Simulation summary

Calculations on ZrPt6Cu [P4/mmm] (at 8 GPa) with DFT (PBEsol) yield a reflectance (589 nm) of 59.22 %, a n at 589 nm of 4.505, an imaginary part of the refractive index at 589 nm of 3.726, a n at 193 nm of 1.334 and an imaginary part of the refractive index at 193 nm of 1.886.
With HSE06 hybrid DFT, we obtain for Cu2ZnSiS4 (CZSiS) [Pmn2_1, no. 31] (-0.75% uniaxial deformation along [001]) a lowest photon energy hν with α ≥ 10 μm⁻¹ of 4.208 eV, a reflectance (589 nm) of 18.08 %, a n at 589 nm of 2.479, an imaginary part of the refractive index at 589 nm of 0.000, a n at 193 nm of 2.680 and an imaginary part of the refractive index at 193 nm of 1.336.
With DFT (PBEsol), we obtain for BiScPb2O6 [R-3, no. 148] (remark: doubtful) a hole effective mass (harmonic mean over directions) of 1.452 m_0.
Calculations on RuPt6Ag3 [P3m1] with DFT (PBEsol) yield a formation energy from the elements of 0.04 eV per atom.